First-principles data

crystal	space group	theory	calculated onset above band gap [eV]	onset of direct absorption at 10 per μm [eV]	direct absorption at 589 nm [per μm]	efficiency of an ideal solar cell 0.5 μm thick by direct absorption [%]
TlRhVCl₆	No. 149	r2SCAN+U+rVV10 shifted to the HSE06 gap	0.18	1.92	15	16.5